Calculated properties

1. ordered SnTe<sub>0.25</sub>S<sub>0.75</sub> in Pm: r²SCAN+rVV10 and r²SCAN maximum longitudinal piezoelectric stress coefficient 0.81 C/m², maximum longitudinal piezoelectric strain coefficient 19.5 pC/N, maximum shear piezoelectric coefficient d 40.2 pC/N, abs(d<sub>h</sub>) 10.7 pC/N, largest longitudinal piezoelectric voltage constant 70.1 mV m/N, largest squared electromechanical coupling coefficient for thickness vibration 4.0 %
2. YTiSi<sub>2</sub>O<sub>7</sub> in C2, calculated at 600 K: r²SCAN+U median free path of the heat carriers 16 nm, median group velocity v<sub>g</sub> of the heat carriers 3.5 km/s, median heat-carrier lifetime 3.7 ps